Relaxed structures from a DFT study of interstitial O near the interface of orthorhombic HfO2(100) on amorphous SiO2

They can include metastable forms and reference structures, such as a clean host or a free molecule. Learned potentials proposed many of the starting structures, and made any amorphous part.

A periodic cell (Hf50O175Si37, charge +2), relaxed in r2SCAN:
262
Lattice="11.2608 0 0 0.0512 11.2991 0 0 0 25.829" pbc="T T T"
O 9.648 7.978 0.004
O 11.16 10.236 0.032
O 6.698 1.087 0.14
O 2.865 6.014 0.144
O 4.923 7.655 0.22
O 9.261 1.919 0.308
O 0.336 6.768 0.336
O 7.232 8.848 0.262
O 4.844 4.158 0.42
O 2.459 10.936 0.358
Hf 2.384 1.848 0.967
Hf 9.065 4.113 0.956
Hf 1.08 4.967 0.993
Hf 3.569 9.337 1.128
Hf 11.255 8.59 1.185
Hf 6.806 10.697 1.241
Hf 5.868 2.793 1.346
Hf 4.62 5.894 1.29
Hf 10.416 0.618 1.429
Hf 8.19 7.384 1.399
O 8.753 10.705 1.742
O 4.213 1.594 1.783
O 10.862 3.683 1.848
O 6.556 6.18 1.865
O 1.863 8.425 1.874
O 7.664 3.315 2.42
O 2.008 3.384 2.443
O 5.318 10.049 2.392
O 0.946 1.085 2.454
O 9.892 7.901 2.545
O 3.188 5.559 2.63
O 8.857 5.584 2.57
O 4.157 7.868 2.644
O 6.457 1.016 2.717
O 10.996 10.19 2.665
O 0.714 6.103 2.943
O 5.282 3.995 3.027
O 7.48 8.618 2.995
O 3.017 10.657 2.998
O 9.765 1.609 3.122
Hf 4.599 0.512 3.602
Hf 0.252 2.832 3.62
Hf 7.032 5.087 3.636
Hf 2.42 7.289 3.61
Hf 9.238 9.658 3.7
Hf 7.916 1.802 4.011
Hf 3.414 4.051 4
Hf 10.258 6.279 4.008
Hf 5.638 8.547 3.958
Hf 1.256 10.834 3.972
O 3.472 1.951 4.454
O 10.293 4.212 4.52
O 5.795 6.486 4.468
O 1.24 8.741 4.481
O 8.052 11.042 4.52
O 0.5 1.279 5.032
O 7.263 3.548 5.049
O 9.523 8.072 5.039
O 5.038 10.306 5.009
O 2.731 5.792 5.094
O 1.663 3.525 5.214
O 8.427 5.799 5.192
O 3.913 8.038 5.228
O 10.666 10.338 5.238
O 6.137 1.283 5.298
O 4.644 4.233 5.713
O 0.161 6.498 5.722
O 6.909 8.778 5.686
O 2.446 11.033 5.708
O 9.114 2.005 5.763
Hf 0.072 8.593 6.24
Hf 2.289 1.786 6.267
Hf 9.066 4.062 6.273
Hf 4.548 6.31 6.251
Hf 6.818 10.843 6.261
Hf 10.322 0.622 6.601
Hf 5.824 2.859 6.637
Hf 1.346 5.098 6.64
Hf 8.08 7.385 6.567
Hf 3.632 9.627 6.587
O 6.392 6.189 7.092
O 1.909 8.487 7.106
O 4.108 1.717 7.173
O 10.884 3.935 7.172
O 8.635 10.776 7.161
O 0.829 1.123 7.615
O 9.861 7.92 7.62
O 5.393 10.18 7.638
O 7.604 3.409 7.7
O 3.138 5.62 7.661
O 8.745 5.648 7.807
O 4.263 7.921 7.823
O 11.014 10.156 7.782
O 6.493 1.13 7.947
O 1.971 3.362 7.912
O 0.757 6.22 8.339
O 7.499 8.509 8.328
O 3.063 10.754 8.338
O 9.727 1.72 8.442
O 5.236 3.925 8.407
Hf 2.495 7.379 8.836
Hf 9.21 9.672 8.822
Hf 4.706 0.616 8.929
Hf 0.174 2.857 8.942
Hf 6.914 5.186 8.872
Hf 1.227 10.799 9.138
Hf 10.164 6.375 9.151
Hf 5.674 8.646 9.247
Hf 7.866 1.931 9.309
Hf 3.415 4 9.31
O 1.227 8.727 9.637
O 5.666 6.555 9.659
O 10.268 4.319 9.828
O 3.499 1.935 9.926
O 8.277 11.215 9.968
O 0.58 1.202 10.168
O 2.712 5.791 10.219
O 9.552 8.119 10.205
O 5.105 10.393 10.246
O 10.67 10.305 10.294
O 7.24 3.693 10.383
O 8.362 5.944 10.362
O 3.855 8.132 10.492
O 6.135 1.418 10.594
O 1.587 3.508 10.61
O 6.954 8.907 10.94
O 4.609 4.26 11.039
O 11.271 6.55 10.993
O 2.355 10.828 11.027
O 9.063 2.204 11.148
Hf 4.451 6.348 11.404
Hf 0.125 8.623 11.385
Hf 9.813 0.383 11.53
Hf 2.189 1.557 11.502
Hf 8.962 4.271 11.473
Hf 6.679 10.911 11.631
Hf 1.238 5.244 11.792
Hf 8.206 7.532 11.794
Hf 5.867 3.019 12.112
O 6.366 6.337 12.128
Hf 3.412 9.473 12.182
O 1.822 8.272 12.276
O 10.782 3.995 12.494
O 8.418 10.956 12.565
O 0.083 1.576 12.686
O 3.687 1.18 12.806
O 2.983 5.824 12.781
O 10.884 10.325 12.845
O 9.861 8.192 12.858
O 8.766 5.812 12.952
O 5.172 10.38 13.049
O 6.211 1.257 13.144
O 4.611 7.733 13.107
O 1.148 0.736 13.237
O 1.887 3.302 13.246
O 7.452 3.815 13.182
Si 0.273 3.037 13.517
Si 6.083 7.212 13.537
O 7.27 8.271 13.502
O 4.577 3.505 13.606
O 0.781 5.818 13.735
Si 4.863 0.553 13.754
Si 10.287 9.294 13.995
Si 7.811 5.151 14.123
O 2.749 9.912 14.062
Si 2.258 6.136 14.275
Si 3.181 3.539 14.378
O 6.484 6.019 14.596
O 0.354 8.797 14.735
O 11.035 2.774 14.963
O 2.87 4.917 15.149
O 2.55 7.476 15.093
Si 1.931 8.975 15.089
O 9.187 9.623 15.121
O 4.758 0.705 15.369
O 2.847 2.358 15.432
O 8.713 4.976 15.44
O 0.378 0.321 15.988
Si 11.031 1.781 16.253
Si 4.086 1.852 16.345
O 9.534 7.354 16.367
O 5.011 3.194 16.498
O 9.47 1.591 16.612
Si 9.23 8.937 16.616
O 1.879 9.56 16.609
Si 9.405 5.775 16.688
O 10.789 5.006 17.038
Si 0.636 10.46 17.126
O 7.453 3.137 17.256
O 0.556 2.612 17.388
O 7.815 9.14 17.419
O 10.502 9.634 17.364
Si 5.994 3.637 17.709
O 3.658 1.413 17.846
Si 8.626 2.22 17.841
Si 11.037 3.823 18.136
O 6.055 5.212 18.112
O 8.595 5.622 18.056
O 1.018 11.233 18.494
O 7.947 1.02 18.669
O 9.66 3.143 18.696
Si 7.084 8.931 18.886
O 5.522 2.802 19.008
Si 7.308 5.839 18.972
O 5.466 9.097 19.153
Si 4.228 1.887 19.313
O 0.678 4.346 19.336
O 7.297 7.401 19.311
O 1.262 6.937 19.669
Si 8.431 0.134 19.928
O 10.018 0.057 19.887
O 7.814 9.968 19.89
Si 0.343 10.955 19.936
O 4.699 0.583 20.117
O 0.479 9.378 20.153
Si 1.167 5.469 20.347
O 3.262 2.697 20.358
O 7.457 5.059 20.373
O 3.061 8.785 20.369
Si 1.538 8.26 20.569
Si 4.673 8.823 20.564
O 2.641 5.154 20.904
O 0.986 0.498 21.115
O 5.081 4.358 21.195
O 8.038 0.911 21.265
O 5.157 7.458 21.302
Si 3.559 3.939 21.394
O 0.174 5.531 21.631
Si 4.694 0.215 21.696
Si 6.588 4.631 21.661
O 5.057 9.941 21.68
O 1.129 7.925 22.111
O 7.246 3.29 22.253
O 3.274 0.488 22.371
Si 7.262 1.693 22.403
Si 1.695 0.683 22.532
O 5.766 1.097 22.521
O 6.498 5.799 22.79
Si 0.454 6.612 22.801
Si 5.457 7.04 22.836
O 3.349 3.713 22.999
O 1.387 2.142 23.173
O 4.075 6.699 23.606
O 1.244 10.889 23.638
O 10.356 6.768 23.658
O 6.15 8.234 23.714
O 8.101 1.422 23.769
O 1.595 6.161 23.846
Si 2.509 2.888 24.105
Si 2.809 6.928 24.603
O 3.358 1.81 24.966
Si 10.145 6.43 25.235
O 2.613 8.445 25.16
Si 5.855 8.683 25.215
Si 1.139 11.077 25.219
Si 7.897 1.934 25.253
O 1.864 3.588 25.488
O 10.641 4.784 25.516
O 7.398 3.431 25.624
O 5.18 10.107 25.615
O 0.589 1.246 25.755
O 8.604 5.886 25.796

A periodic cell (Hf50O175Si37), relaxed in r2SCAN:
262
Lattice="11.2608 0 0 0.0512 11.2991 0 0 0 25.829" pbc="T T T"
O 9.636 7.981 0.008
O 11.155 10.231 0.026
O 6.698 1.078 0.14
O 2.866 6.02 0.171
O 4.928 7.642 0.209
O 9.264 1.904 0.294
O 0.33 6.764 0.332
O 7.229 8.843 0.264
O 4.846 4.136 0.427
O 2.441 10.921 0.385
Hf 2.402 1.842 0.942
Hf 9.07 4.114 0.948
Hf 1.083 4.956 0.954
Hf 3.538 9.296 1.086
Hf 11.248 8.583 1.182
Hf 4.614 5.876 1.284
Hf 6.802 10.688 1.251
Hf 10.421 0.615 1.432
Hf 5.872 2.787 1.355
Hf 8.192 7.38 1.401
O 8.754 10.701 1.743
O 4.221 1.584 1.779
O 10.862 3.676 1.837
O 6.554 6.175 1.869
O 1.848 8.413 1.889
O 7.674 3.31 2.417
O 2.016 3.39 2.431
O 5.317 10.043 2.393
O 0.949 1.086 2.451
O 8.86 5.58 2.568
O 4.152 7.87 2.634
O 9.895 7.895 2.55
O 6.463 1.007 2.721
O 3.224 5.558 2.663
O 10.996 10.188 2.666
O 0.724 6.09 2.946
O 5.294 3.97 3.041
O 7.481 8.619 2.992
O 3.016 10.658 3.017
O 9.767 1.608 3.119
Hf 4.592 0.502 3.597
Hf 0.265 2.833 3.608
Hf 7.034 5.084 3.637
Hf 2.419 7.287 3.607
Hf 9.242 9.653 3.705
Hf 7.918 1.798 4.014
Hf 3.419 4.046 4.012
Hf 10.268 6.269 4.008
Hf 5.633 8.546 3.951
Hf 1.259 10.831 3.972
O 3.473 1.945 4.452
O 10.296 4.204 4.515
O 5.797 6.481 4.47
O 1.24 8.737 4.49
O 8.059 11.039 4.52
O 0.502 1.279 5.025
O 9.527 8.066 5.041
O 5.041 10.303 5.006
O 7.267 3.545 5.051
O 2.73 5.792 5.109
O 1.666 3.524 5.212
O 8.432 5.793 5.192
O 3.918 8.035 5.226
O 10.667 10.334 5.242
O 6.15 1.28 5.304
O 4.647 4.23 5.721
O 0.16 6.492 5.726
O 6.914 8.773 5.678
O 2.444 11.029 5.714
O 9.117 2.002 5.763
Hf 0.076 8.589 6.246
Hf 2.292 1.783 6.268
Hf 9.068 4.058 6.278
Hf 4.548 6.309 6.26
Hf 6.821 10.838 6.264
Hf 10.326 0.62 6.604
Hf 5.831 2.853 6.647
Hf 8.082 7.382 6.572
Hf 3.634 9.624 6.59
Hf 1.351 5.097 6.65
O 6.394 6.184 7.097
O 1.913 8.481 7.111
O 4.115 1.708 7.158
O 10.887 3.932 7.169
O 8.64 10.771 7.158
O 0.831 1.121 7.604
O 9.866 7.914 7.623
O 5.395 10.174 7.622
O 7.61 3.403 7.705
O 3.141 5.619 7.673
O 8.744 5.645 7.81
O 4.264 7.916 7.822
O 11.02 10.155 7.785
O 1.973 3.361 7.908
O 6.498 1.13 7.955
O 0.756 6.215 8.346
O 7.504 8.506 8.317
O 3.067 10.748 8.34
O 9.73 1.713 8.442
O 5.238 3.918 8.412
Hf 9.213 9.672 8.829
Hf 4.71 0.619 8.936
Hf 0.177 2.853 8.948
Hf 6.921 5.172 8.886
Hf 2.497 7.383 8.851
Hf 1.236 10.792 9.146
Hf 10.16 6.369 9.166
Hf 5.682 8.636 9.25
Hf 7.877 1.916 9.334
Hf 3.414 3.997 9.32
O 1.231 8.731 9.646
O 5.663 6.535 9.662
O 10.248 4.301 9.823
O 3.504 1.948 9.894
O 8.27 11.203 9.962
O 0.611 1.201 10.142
O 2.709 5.797 10.233
O 9.547 8.12 10.209
O 5.132 10.385 10.207
O 10.672 10.31 10.292
O 7.238 3.675 10.393
O 8.36 5.936 10.376
O 3.863 8.127 10.492
O 6.129 1.403 10.605
O 1.581 3.518 10.61
O 6.949 8.883 10.93
O 11.254 6.537 10.99
O 4.591 4.252 11.055
O 2.377 10.838 11.062
O 9.076 2.18 11.173
Hf 4.452 6.348 11.412
Hf 0.114 8.622 11.403
Hf 2.189 1.568 11.517
Hf 8.959 4.25 11.489
Hf 9.832 0.34 11.582
Hf 6.685 10.886 11.619
Hf 1.244 5.269 11.817
Hf 8.209 7.532 11.825
Hf 5.812 2.98 12.143
O 6.359 6.34 12.139
Hf 3.368 9.437 12.227
O 1.803 8.227 12.277
O 10.794 4.014 12.502
O 8.415 10.883 12.545
O 0.135 1.58 12.64
O 3.853 1.366 12.703
O 3 5.836 12.809
O 10.921 10.307 12.839
O 9.876 8.149 12.872
O 8.748 5.788 12.965
O 5.13 10.425 13.014
O 4.61 7.748 13.117
O 6.303 1.245 13.187
O 1.903 3.403 13.238
O 7.423 3.8 13.188
O 1.294 0.893 13.294
Si 0.307 3.015 13.478
Si 6.082 7.217 13.546
O 7.27 8.262 13.518
Si 4.899 0.602 13.715
O 4.612 3.599 13.673
O 0.778 5.889 13.739
Si 10.302 9.295 13.968
Si 7.777 5.137 14.12
O 2.745 9.932 14.084
Si 2.254 6.185 14.286
Si 3.184 3.612 14.381
O 6.459 6.011 14.605
O 0.338 8.799 14.778
O 11.04 2.775 14.925
O 2.559 7.514 15.117
Si 1.916 9.006 15.098
O 9.189 9.626 15.099
O 2.845 4.967 15.184
O 4.739 0.741 15.334
O 2.842 2.412 15.42
O 8.679 4.971 15.45
O 0.367 0.33 15.982
Si 11.037 1.799 16.217
Si 4.076 1.881 16.317
O 9.51 7.355 16.376
O 5.012 3.212 16.507
O 9.472 1.618 16.584
Si 9.217 8.944 16.586
O 1.863 9.58 16.632
Si 9.386 5.774 16.679
O 10.776 5.014 17.032
Si 0.608 10.472 17.122
O 7.455 3.14 17.263
O 0.556 2.629 17.362
O 7.796 9.143 17.4
O 10.47 9.65 17.364
Si 5.997 3.638 17.715
O 3.656 1.427 17.823
Si 8.636 2.22 17.824
Si 11.036 3.829 18.123
O 6.056 5.209 18.132
O 8.597 5.611 18.064
O 0.967 11.261 18.493
O 7.968 1.006 18.643
O 9.668 3.133 18.692
Si 7.07 8.926 18.864
O 5.532 2.788 19.008
Si 7.315 5.838 18.981
O 5.45 9.065 19.138
Si 4.228 1.88 19.294
O 0.662 4.348 19.337
O 7.307 7.403 19.306
O 1.267 6.923 19.681
O 9.991 0.015 19.935
Si 8.408 0.13 19.922
O 7.774 9.973 19.875
Si 0.325 10.95 19.941
O 4.695 0.567 20.088
O 0.492 9.37 20.128
O 3.272 2.687 20.349
O 7.463 5.069 20.389
Si 1.16 5.456 20.363
O 3.06 8.771 20.377
Si 1.536 8.251 20.574
Si 4.673 8.805 20.562
O 2.63 5.125 20.915
O 0.958 0.494 21.12
O 7.993 0.926 21.24
O 5.077 4.368 21.172
O 5.155 7.447 21.31
Si 3.564 3.921 21.4
O 0.174 5.53 21.65
Si 4.68 0.204 21.671
Si 6.576 4.637 21.666
O 5.072 9.937 21.658
O 1.107 7.929 22.109
O 3.252 0.454 22.324
O 7.225 3.291 22.254
Si 7.234 1.694 22.402
Si 1.683 0.688 22.533
O 5.735 1.101 22.502
O 6.484 5.795 22.799
Si 0.454 6.615 22.824
Si 5.439 7.036 22.855
O 3.386 3.679 23.001
O 1.393 2.162 23.137
O 4.065 6.691 23.621
O 1.236 10.901 23.642
O 10.35 6.771 23.667
O 6.147 8.235 23.711
O 8.076 1.411 23.76
O 1.601 6.182 23.861
Si 2.524 2.861 24.11
Si 2.808 6.95 24.645
O 3.32 1.741 24.94
O 2.631 8.479 25.143
Si 5.856 8.682 25.219
Si 1.142 11.073 25.229
Si 7.895 1.924 25.254
Si 10.138 6.432 25.252
O 1.883 3.582 25.475
O 10.632 4.78 25.502
O 7.403 3.423 25.614
O 5.184 10.105 25.61
O 0.584 1.242 25.754
O 8.591 5.886 25.796

A periodic cell (Hf50O175Si37), relaxed in r2SCAN:
262
Lattice="11.2608 0 0 0.0512 11.2991 0 0 0 25.829" pbc="T T T"
O 9.645 7.999 0.008
O 11.164 10.245 0.037
O 6.71 1.092 0.126
O 2.87 6.027 0.188
O 4.928 7.653 0.216
O 9.276 1.914 0.284
O 0.329 6.776 0.342
O 7.233 8.854 0.261
O 4.869 4.16 0.407
O 2.454 10.932 0.385
Hf 2.413 1.856 0.936
Hf 9.075 4.127 0.939
Hf 1.087 4.963 0.939
Hf 3.549 9.305 1.079
Hf 11.255 8.597 1.189
Hf 6.812 10.704 1.239
Hf 5.887 2.806 1.337
Hf 4.626 5.884 1.292
Hf 10.43 0.631 1.429
Hf 8.203 7.402 1.404
O 8.762 10.715 1.742
O 4.236 1.608 1.771
O 10.866 3.694 1.829
O 6.561 6.21 1.871
O 1.854 8.441 1.896
O 0.958 1.106 2.44
O 7.678 3.334 2.4
O 2.027 3.415 2.416
O 5.326 10.066 2.383
O 8.867 5.604 2.571
O 4.157 7.898 2.641
O 9.902 7.916 2.558
O 6.481 1.025 2.713
O 3.231 5.59 2.673
O 11.001 10.209 2.678
O 5.299 4.013 3.018
O 0.732 6.114 2.954
O 7.492 8.646 2.996
O 3.028 10.689 3.02
O 9.772 1.632 3.112
Hf 4.606 0.529 3.59
Hf 0.274 2.857 3.599
Hf 7.044 5.114 3.633
Hf 2.421 7.316 3.612
Hf 9.252 9.67 3.711
Hf 5.642 8.571 3.948
Hf 7.93 1.823 4.006
Hf 3.423 4.079 4.005
Hf 10.278 6.293 4.014
Hf 1.272 10.852 3.971
O 3.495 1.982 4.444
O 10.299 4.228 4.505
O 5.811 6.512 4.476
O 1.245 8.763 4.503
O 8.086 11.066 4.534
O 0.512 1.301 4.998
O 7.276 3.568 5.024
O 5.057 10.327 5
O 2.744 5.828 5.121
O 9.536 8.094 5.055
O 1.67 3.559 5.195
O 8.443 5.822 5.207
O 3.929 8.07 5.231
O 6.16 1.3 5.291
O 10.677 10.358 5.271
O 4.657 4.275 5.709
O 0.172 6.523 5.734
O 6.93 8.796 5.683
O 2.46 11.06 5.71
O 9.131 2.034 5.769
Hf 2.289 1.817 6.255
Hf 9.084 4.091 6.275
Hf 4.568 6.353 6.265
Hf 0.08 8.612 6.269
Hf 6.834 10.849 6.253
Hf 10.326 0.642 6.604
Hf 5.82 2.893 6.606
Hf 8.101 7.412 6.603
Hf 3.64 9.657 6.591
Hf 1.376 5.133 6.65
O 6.413 6.211 7.115
O 1.919 8.531 7.128
O 4.115 1.74 7.152
O 10.907 3.977 7.155
O 8.629 10.84 7.212
O 0.817 1.159 7.553
O 7.601 3.429 7.645
O 9.882 7.937 7.649
O 5.396 10.213 7.622
O 3.171 5.652 7.685
O 8.753 5.666 7.846
O 4.277 7.953 7.819
O 10.99 10.193 7.833
O 6.483 1.152 7.908
O 2.019 3.39 7.88
O 7.523 8.568 8.324
O 5.273 3.926 8.41
O 0.78 6.227 8.356
O 3.069 10.794 8.356
O 9.74 1.788 8.501
Hf 4.695 0.659 8.926
Hf 0.216 2.914 8.93
Hf 6.93 5.194 8.905
Hf 2.52 7.418 8.872
Hf 9.221 9.72 8.899
Hf 7.83 1.898 9.195
Hf 10.19 6.393 9.196
Hf 1.233 10.799 9.163
Hf 3.434 4.06 9.323
Hf 5.685 8.688 9.257
O 1.208 8.719 9.644
O 5.699 6.594 9.661
O 10.252 4.31 9.851
O 8.274 0.012 10.014
O 0.717 1.271 10.033
O 3.571 1.998 9.965
O 2.751 5.842 10.245
O 9.583 8.151 10.231
O 5.153 10.457 10.218
O 7.449 3.622 10.351
O 8.365 5.992 10.418
O 10.708 10.35 10.403
O 1.64 3.565 10.546
O 3.888 8.208 10.486
O 6.171 1.472 10.551
O 6.98 8.94 10.91
O 4.727 4.349 10.993
O 11.286 6.525 11.02
O 2.261 10.819 11.072
Hf 4.452 6.441 11.421
Hf 0.176 8.609 11.44
Hf 2.199 1.587 11.501
Hf 9.012 4.38 11.565
Hf 6.709 10.932 11.619
O 9.089 2.24 11.741
Hf 9.923 0.288 11.825
Hf 1.271 5.222 11.866
Hf 8.207 7.607 11.852
Hf 5.876 3.042 12.065
O 6.37 6.423 12.149
O 1.876 8.236 12.283
Hf 3.353 9.566 12.339
O 10.867 4.027 12.431
O 0.414 1.352 12.498
O 8.414 10.764 12.577
O 3.072 5.764 12.822
O 3.497 0.818 12.899
O 9.918 8.121 12.887
O 8.751 5.84 13.033
O 11.006 10.251 13.008
O 6.128 1.252 13.066
O 1.824 3.204 13.149
O 4.59 7.779 13.136
O 5.261 10.317 13.079
O 9.495 2.111 13.177
O 7.335 3.91 13.18
Si 11.268 2.704 13.3
O 4.435 3.278 13.464
Si 6.069 7.28 13.562
O 7.284 8.293 13.555
Si 4.85 0.483 13.75
O 0.842 5.871 13.755
Si 10.367 9.175 14.058
Si 7.732 5.195 14.157
O 2.747 9.815 14.224
Si 3.047 3.393 14.281
Si 2.328 6.059 14.313
O 6.411 6.064 14.624
O 11.219 2.63 14.883
O 0.378 8.606 14.855
O 2.866 4.764 15.122
O 2.635 7.356 15.204
Si 1.949 8.832 15.21
O 9.239 9.538 15.155
O 4.825 0.678 15.369
O 2.833 2.241 15.408
O 8.609 4.966 15.489
O 0.427 0.218 16.004
Si 11.106 1.709 16.189
Si 4.098 1.814 16.312
O 9.523 7.291 16.447
O 9.525 1.545 16.531
O 5.014 3.163 16.486
Si 9.235 8.88 16.649
Si 9.388 5.707 16.716
O 1.861 9.426 16.735
O 10.767 4.906 16.998
O 7.47 3.04 17.215
Si 0.634 10.385 17.172
O 0.582 2.546 17.365
O 7.806 9.098 17.433
O 10.481 9.59 17.429
Si 6.026 3.568 17.683
O 3.687 1.371 17.826
Si 8.659 2.119 17.765
Si 11.033 3.736 18.106
O 6.107 5.138 18.109
O 8.647 5.533 18.128
O 0.983 11.204 18.527
O 7.995 0.897 18.579
O 9.668 3.028 18.663
Si 7.072 8.875 18.891
O 5.564 2.739 18.993
Si 7.334 5.774 18.997
O 5.453 9.023 19.151
Si 4.257 1.838 19.29
O 0.613 4.297 19.339
O 7.302 7.343 19.305
O 1.209 6.879 19.676
Si 8.404 0.085 19.911
O 7.773 9.923 19.909
Si 0.321 10.914 19.969
O 10.037 11.275 19.967
O 4.726 0.538 20.105
O 0.481 9.337 20.177
O 3.29 2.655 20.328
O 3.05 8.699 20.338
O 7.465 5.027 20.417
Si 1.122 5.409 20.355
Si 1.525 8.199 20.569
Si 4.656 8.757 20.56
O 2.605 5.087 20.879
O 0.951 0.48 21.133
O 5.063 4.37 21.145
O 7.966 0.939 21.19
O 5.151 7.409 21.317
Si 3.557 3.899 21.371
Si 4.678 0.165 21.683
Si 6.554 4.608 21.678
O 0.17 5.482 21.67
O 5.016 9.887 21.669
O 1.143 7.872 22.113
O 3.253 0.462 22.323
O 7.165 3.253 22.28
Si 7.228 1.656 22.398
Si 1.684 0.682 22.537
O 5.754 1.013 22.537
O 6.464 5.761 22.818
Si 0.463 6.578 22.832
Si 5.434 7.013 22.865
O 3.385 3.669 22.976
O 1.391 2.156 23.14
O 4.056 6.687 23.633
O 1.246 10.894 23.648
O 8.102 1.394 23.745
O 10.358 6.777 23.666
O 6.152 8.213 23.714
O 1.597 6.153 23.89
Si 2.528 2.863 24.098
Si 2.803 6.947 24.655
O 3.33 1.752 24.935
O 2.624 8.478 25.148
Si 7.912 1.929 25.233
Si 5.861 8.683 25.215
Si 1.152 11.081 25.232
Si 10.142 6.448 25.252
O 1.89 3.591 25.463
O 10.635 4.793 25.491
O 7.423 3.431 25.589
O 5.19 10.11 25.596
O 0.595 1.252 25.749
O 8.597 5.905 25.8
